Computed values

- BaPb₂As₂ (R3̄m): rev-vdW-DF2 calculated isolated monolayer bandgap 0.54 eV
- In₂Se₇ (P2₁2₁2₁): r2SCAN+rVV10 calculated isolated monolayer bandgap 1.06 eV